First-principles data

compound; symmetry; functional; bulk modulus K [GPa]
AlBaGaS3Se; Aem2; DFT-PBEsol; 34